Fe3CoNi [P4mm], (110) surface, 5.2 Å film by PBEsol → magnetic moment per atom 2.1 μB per atom
TlPO3 [P21/c], (001) surface, 18.1 Å film by N12 → electron affinity χ 2.3 eV